First-principles data

RPBE + Boltzmann transport with electron-phonon scattering gives LiAg$_{2}$Ge (space group Fm$\bar{3}$m, no. 225) (remark: the same calculation in r2SCAN missed its lab check on Hall coefficients for a constant mean free path) an ordinary low-field Hall coefficient R$_{H}$ at 295 K (negative for electrons) of 1.47 ×10⁻¹⁰ m³/C and a lattice-scattering-limited Hall mobility at 295 K of 9.5 cm² V⁻¹ s⁻¹. r²SCAN + Boltzmann transport with a constant relaxation time predicts that B2 AuZn (space group Pm$\bar{3}$m, no. 221) (structure optimized with r2SCAN) (remark: this method missed its lab check on Hall coefficients for a constant mean free path; the lattice has imaginary phonons at 295 K in one or more functionals) has an ordinary low-field Hall coefficient R$_{H}$ at 295 K (negative for electrons) of 0.143 ×10⁻¹⁰ m³/C. LAK + Boltzmann transport with a constant relaxation time gives BaPd$_{2}$Sb$_{2}$ (space group I4/mmm, no. 139) (structure optimized with r2SCAN) (remark: the same calculation in r2SCAN missed its lab check on Hall coefficients for a constant mean free path; without dispersion, so weakly bound layers or chains may lie too far apart) an ordinary low-field Hall coefficient R$_{H}$ for B ∥ a at 295 K (negative for electrons) of 2.43 ×10⁻¹⁰ m³/C, an initial slope dρ_H/dB of the ordinary Hall resistivity at 295 K for B ∥ c (negative if electron-like) of -0.657 ×10⁻¹⁰ m³/C and an orientationally averaged weak-field ordinary Hall coefficient at 295 K of 1.40 ×10⁻¹⁰ m³/C. HSE06 + Boltzmann transport with a constant mean free path gives MgIn (space group P4/mmm, no. 123) (structure optimized with r2SCAN) (remark: the same calculation in r2SCAN missed its lab check; the mean Hall coefficient's sign depends on the scattering that is assumed) an ordinary low-field Hall coefficient R$_{H}$ for B ∥ a at 295 K (negative for electrons) of -0.316 ×10⁻¹⁰ m³/C, an initial slope dρ_H/dB of the ordinary Hall resistivity at 295 K for B ∥ c (negative if electron-like) of -0.100 ×10⁻¹⁰ m³/C and an orientationally averaged weak-field ordinary Hall coefficient at 295 K of -0.244 ×10⁻¹⁰ m³/C. r²SCAN + SOC + Boltzmann transport with a constant mean free path predicts that CaPdIn$_{4}$ (space group Cmcm, no. 63) (r²SCAN meta-GGA geometry, axes labelled b, c, a from longest to shortest) (remark: the same calculation in r2SCAN missed its lab check) has an ordinary low-field Hall coefficient R$_{H}$ for B ∥ a at 295 K (negative for electrons) of 2.46 ×10⁻¹⁰ m³/C, an ordinary Hall effect (OHE) coefficient in a weak b-axis magnetic field at 295 K (negative for electrons) of 0.309 ×10⁻¹⁰ m³/C, an initial slope dρ_H/dB of the ordinary Hall resistivity at 295 K for B ∥ c (negative if electron-like) of 2.88 ×10⁻¹⁰ m³/C and an orientationally averaged weak-field ordinary Hall coefficient at 295 K of 1.88 ×10⁻¹⁰ m³/C. r²SCAN + Boltzmann transport with a constant relaxation time gives half-Heusler LiInSn (space group F-43m) (r2SCAN structure) (remark: this method missed its lab check on Hall coefficients for a constant mean free path; its Fermi surface is small, so slight doping could change this greatly) an ordinary low-field Hall coefficient R$_{H}$ at 295 K (negative for electrons) of -141 ×10⁻¹⁰ m³/C. PBEsol + Boltzmann transport with electron-phonon scattering gives rock-salt NbC (space group Fm-3m) (remark: the same calculation in r2SCAN missed its lab check on Hall coefficients for a constant mean free path) an ordinary low-field Hall coefficient R$_{H}$ at 295 K (negative for electrons) of -0.545 ×10⁻¹⁰ m³/C and a lattice-scattering-limited Hall mobility at 295 K of 3.0 cm² V⁻¹ s⁻¹. r²SCAN + Boltzmann transport with a constant relaxation time gives Zr5CuBi3 (space group P63/mcm) (r2SCAN structure) (remark: this method missed its lab check on Hall coefficients for a constant mean free path; so anisotropic that a polycrystal's value can lie far from the mean) an ordinary low-field Hall coefficient R$_{H}$ for B ∥ a at 295 K (negative for electrons) of 4.04 ×10⁻¹⁰ m³/C, an initial slope dρ_H/dB of the ordinary Hall resistivity at 295 K for B ∥ c (negative if electron-like) of -9.63 ×10⁻¹⁰ m³/C and an orientationally averaged weak-field ordinary Hall coefficient at 295 K of -0.520 ×10⁻¹⁰ m³/C. r²SCAN + SOC + Boltzmann transport with a constant relaxation time predicts that Hf$_{3}$P$_{2}$ (space group Pnma, no. 62) (r2SCAN-optimized geometry with lattice parameters b < c < a) (remark: the same calculation in r2SCAN missed its lab check on Hall coefficients for a constant mean free path) has an ordinary low-field Hall coefficient R$_{H}$ for B ∥ a at 295 K (negative for electrons) of -14.6 ×10⁻¹⁰ m³/C, an ordinary Hall effect (OHE) coefficient in a weak b-axis magnetic field at 295 K (negative for electrons) of -40.6 ×10⁻¹⁰ m³/C, an initial slope dρ_H/dB of the ordinary Hall resistivity at 295 K for B ∥ c (negative if electron-like) of -6.00 ×10⁻¹⁰ m³/C and an orientationally averaged weak-field ordinary Hall coefficient at 295 K of -20.4 ×10⁻¹⁰ m³/C. PBEsol + Boltzmann transport with a constant mean free path gives Sr$_{5}$Sn$_{3}$ (space group I4/mcm, no. 140) (structure optimized with r2SCAN) (remark: the same calculation in r2SCAN missed its lab check; the structure isn't fully relaxed; a component's sign depends on the scattering that is assumed) an ordinary low-field Hall coefficient R$_{H}$ for B ∥ a at 295 K (negative for electrons) of 16.2 ×10⁻¹⁰ m³/C, an initial slope dρ_H/dB of the ordinary Hall resistivity at 295 K for B ∥ c (negative if electron-like) of -7.93 ×10⁻¹⁰ m³/C and an orientationally averaged weak-field ordinary Hall coefficient at 295 K of 8.19 ×10⁻¹⁰ m³/C. HSE06 + Boltzmann transport with a constant relaxation time predicts that Nb$_{2}$OsB$_{2}$ (space group P4/mnc, no. 128) (structure optimized with r2SCAN) (remark: the same calculation in r2SCAN missed its lab check on Hall coefficients for a constant mean free path) has an ordinary low-field Hall coefficient R$_{H}$ for B ∥ a at 295 K (negative for electrons) of 4.83 ×10⁻¹⁰ m³/C, an initial slope dρ_H/dB of the ordinary Hall resistivity at 295 K for B ∥ c (negative if electron-like) of -7.41 ×10⁻¹⁰ m³/C and an orientationally averaged weak-field ordinary Hall coefficient at 295 K of 0.750 ×10⁻¹⁰ m³/C. LAK + Boltzmann transport with a constant relaxation time predicts that Li$_{2}$CuAs (space group P6$_{3}$/mmc, no. 194) (structure optimized with r2SCAN) (remark: the same calculation in r2SCAN missed its lab check on Hall coefficients for a constant mean free path; so anisotropic that a polycrystal's value can lie far from the mean) has an ordinary low-field Hall coefficient R$_{H}$ for B ∥ a at 295 K (negative for electrons) of -60.7 ×10⁻¹⁰ m³/C, an initial slope dρ_H/dB of the ordinary Hall resistivity at 295 K for B ∥ c (negative if electron-like) of 26.2 ×10⁻¹⁰ m³/C and an orientationally averaged weak-field ordinary Hall coefficient at 295 K of -31.8 ×10⁻¹⁰ m³/C. HSE06 + Boltzmann transport with a constant relaxation time gives Sr$_{5}$Al$_{9}$ (space group R$\bar{3}$m, no. 166) (structure optimized with r2SCAN) (remark: the same calculation in r2SCAN missed its lab check on Hall coefficients for a constant mean free path; so anisotropic that a polycrystal's value can lie far from the mean) an ordinary low-field Hall coefficient R$_{H}$ for B ∥ a at 295 K (negative for electrons) of 5.69 ×10⁻¹⁰ m³/C, an initial slope dρ_H/dB of the ordinary Hall resistivity at 295 K for B ∥ c (negative if electron-like) of 5.92 ×10⁻¹⁰ m³/C and an orientationally averaged weak-field ordinary Hall coefficient at 295 K of 5.77 ×10⁻¹⁰ m³/C. LAK + Boltzmann transport with a constant relaxation time gives Nb$_{2}$B$_{3}$ (space group Cmcm, no. 63) (crystal structure from r2SCAN, cell edges c, a, b in order of increasing length) (remark: the same calculation in r2SCAN missed its lab check on Hall coefficients for a constant mean free path) an ordinary low-field Hall coefficient R$_{H}$ for B ∥ a at 295 K (negative for electrons) of -0.938 ×10⁻¹⁰ m³/C, an ordinary Hall effect (OHE) coefficient in a weak b-axis magnetic field at 295 K (negative for electrons) of -0.691 ×10⁻¹⁰ m³/C, an initial slope dρ_H/dB of the ordinary Hall resistivity at 295 K for B ∥ c (negative if electron-like) of -2.32 ×10⁻¹⁰ m³/C and an orientationally averaged weak-field ordinary Hall coefficient at 295 K of -1.32 ×10⁻¹⁰ m³/C. r²SCAN + Boltzmann transport with a constant relaxation time predicts that θ-CuGa2 (space group P4/mmm) (r2SCAN structure) (remark: this method missed its lab check on Hall coefficients for a constant mean free path; a component's sign depends on the scattering that is assumed) has an ordinary low-field Hall coefficient R$_{H}$ for B ∥ a at 295 K (negative for electrons) of -0.528 ×10⁻¹⁰ m³/C, an initial slope dρ_H/dB of the ordinary Hall resistivity at 295 K for B ∥ c (negative if electron-like) of 0.158 ×10⁻¹⁰ m³/C and an orientationally averaged weak-field ordinary Hall coefficient at 295 K of -0.299 ×10⁻¹⁰ m³/C. r²SCAN + Boltzmann transport with a constant relaxation time gives YRh3 (space group P63/mmc) (r2SCAN structure) (remark: this method missed its lab check on Hall coefficients for a constant mean free path) an ordinary low-field Hall coefficient R$_{H}$ for B ∥ a at 295 K (negative for electrons) of -1.35 ×10⁻¹⁰ m³/C, an initial slope dρ_H/dB of the ordinary Hall resistivity at 295 K for B ∥ c (negative if electron-like) of 2.26 ×10⁻¹⁰ m³/C and an orientationally averaged weak-field ordinary Hall coefficient at 295 K of -0.147 ×10⁻¹⁰ m³/C. r²SCAN + Boltzmann transport with a constant mean free path predicts that Mg$_{3}$Pd (space group P6$_{3}$cm, no. 185) (structure optimized with r2SCAN) (remark: this method missed its lab check; the bands' parts of the mean Hall coefficient nearly cancel, so unequal scattering could change even its sign) has an ordinary low-field Hall coefficient R$_{H}$ for B ∥ a at 295 K (negative for electrons) of 1.41 ×10⁻¹⁰ m³/C, an initial slope dρ_H/dB of the ordinary Hall resistivity at 295 K for B ∥ c (negative if electron-like) of -1.96 ×10⁻¹⁰ m³/C and an orientationally averaged weak-field ordinary Hall coefficient at 295 K of 0.287 ×10⁻¹⁰ m³/C. LAK + Boltzmann transport with a constant relaxation time predicts that cubic Laves phase LaPt$_{2}$ (structure optimized with r2SCAN) (remark: the same calculation in r2SCAN missed its lab check on Hall coefficients for a constant mean free path) has an ordinary low-field Hall coefficient R$_{H}$ at 295 K (negative for electrons) of 13.9 ×10⁻¹⁰ m³/C. LAK + Boltzmann transport with a constant mean free path predicts that LuPdGa$_{2}$ (space group Cmcm, no. 63) (r²SCAN meta-GGA geometry, axes labelled b, c, a from longest to shortest) (remark: the same calculation in r2SCAN missed its lab check) has an ordinary low-field Hall coefficient R$_{H}$ for B ∥ a at 295 K (negative for electrons) of 3.11 ×10⁻¹⁰ m³/C, an ordinary Hall effect (OHE) coefficient in a weak b-axis magnetic field at 295 K (negative for electrons) of 5.50 ×10⁻¹⁰ m³/C, an initial slope dρ_H/dB of the ordinary Hall resistivity at 295 K for B ∥ c (negative if electron-like) of 3.27 ×10⁻¹⁰ m³/C and an orientationally averaged weak-field ordinary Hall coefficient at 295 K of 3.96 ×10⁻¹⁰ m³/C. LAK + Boltzmann transport with a constant relaxation time predicts that TaNi$_{2}$Te$_{3}$ (space group P2$_{1}$/m, no. 11) (r2SCAN cell and atomic positions, with c > a > b) (remark: the same calculation in r2SCAN missed its lab check on Hall coefficients for a constant mean free path; without dispersion, so weakly bound layers or chains may lie too far apart; the mean Hall coefficient's sign depends on the scattering that is assumed; so anisotropic that a polycrystal's value can lie far from the mean; numerically unsure, as it hardly conducts in one direction) has an orientationally averaged weak-field ordinary Hall coefficient at 295 K of -1.17 ×10⁻¹⁰ m³/C. r²SCAN + SOC + Boltzmann transport with a constant relaxation time predicts that FeSi-type RhGe (structure optimized with r2SCAN) (remark: the same calculation in r2SCAN missed its lab check on Hall coefficients for a constant mean free path; the mean Hall coefficient's sign depends on the scattering that is assumed) has an ordinary low-field Hall coefficient R$_{H}$ at 295 K (negative for electrons) of 14.0 ×10⁻¹⁰ m³/C. LAK + Boltzmann transport with a constant mean free path predicts that Cs$_{5}$Hg$_{19}$ (space group I4/m, no. 87) (structure optimized with r2SCAN) (remark: the same calculation in r2SCAN missed its lab check) has an ordinary low-field Hall coefficient R$_{H}$ for B ∥ a at 295 K (negative for electrons) of -22.5 ×10⁻¹⁰ m³/C, an initial slope dρ_H/dB of the ordinary Hall resistivity at 295 K for B ∥ c (negative if electron-like) of -19.1 ×10⁻¹⁰ m³/C and an orientationally averaged weak-field ordinary Hall coefficient at 295 K of -21.4 ×10⁻¹⁰ m³/C. PBEsol + Boltzmann transport with a constant relaxation time predicts that MoSi2-type Ti2Zn (space group I4/mmm) (r2SCAN structure) (remark: the same calculation in r2SCAN missed its lab check on Hall coefficients for a constant mean free path) has an ordinary low-field Hall coefficient R$_{H}$ for B ∥ a at 295 K (negative for electrons) of -0.772 ×10⁻¹⁰ m³/C, an initial slope dρ_H/dB of the ordinary Hall resistivity at 295 K for B ∥ c (negative if electron-like) of -1.15 ×10⁻¹⁰ m³/C and an orientationally averaged weak-field ordinary Hall coefficient at 295 K of -0.896 ×10⁻¹⁰ m³/C. PBEsol + Boltzmann transport with a constant mean free path predicts that L10 PdCd (structure optimized with r2SCAN) (remark: the same calculation in r2SCAN missed its lab check; the mean Hall coefficient's sign depends on the scattering that is assumed) has an ordinary low-field Hall coefficient R$_{H}$ for B ∥ a at 295 K (negative for electrons) of -0.339 ×10⁻¹⁰ m³/C, an initial slope dρ_H/dB of the ordinary Hall resistivity at 295 K for B ∥ c (negative if electron-like) of 0.848 ×10⁻¹⁰ m³/C and an orientationally averaged weak-field ordinary Hall coefficient at 295 K of 0.057 ×10⁻¹⁰ m³/C.